Simulation summary

orthorhombic Ga₃AlPBi₃ (Pmm2) was studied in r2SCAN+rVV10, where its density of states within about 0.4 eV of the Fermi energy equals 0.052 states/eV per atom.

Within PBEsol, orthorhombic ordered Sr₀.₅Ca₀.₅Ge (Amm2) is found to have a density of states within about 0.4 eV of the Fermi energy of 0.416 states/eV per atom, a highest Γ-point phonon frequency of the simulation cell of 206.4 cm^-1 and an enthalpy of mixing ΔH_mix from the Cmcm end members SrGe and CaGe of 10.91 meV atom⁻¹.

orthorhombic La₂CuZnSi₂ (Amm2) was studied in HSE06, where its density of states within about 0.4 eV of the Fermi energy equals 0.534 states/eV per atom.

tetragonal ordered Sc₄ZrZn₀.₅Hg₀.₅ (I4/mmm) was studied in HSE06, where its density of states within about 0.4 eV of the Fermi energy equals 0.961 states/eV per atom.

rhombohedral Sn₄P₇N (R3) was studied in PBEsol, where its density of states within about 0.4 eV of the Fermi energy equals 0.256 states/eV per atom and its enthalpy of mixing ΔH_mix from the Pa3̄ end members SnN₂ and SnP₂ equals 50.12 meV atom⁻¹.

Within optB88-vdW, RbIr2As2 (I4/mmm) is found to have a density of states within about 0.4 eV of the Fermi energy of 0.327 states/eV per atom.

Within optB86b-vdW, monoclinic ordered PbGe₀.₅Si₀.₅Te₄ (C2/m) is found to have a density of states within about 0.4 eV of the Fermi energy of 0.353 states/eV per atom.

triclinic BeZnPb₂P₂As₂ (P1) was studied in PBEsol, where its density of states within about 0.4 eV of the Fermi energy equals 0.095 states/eV per atom.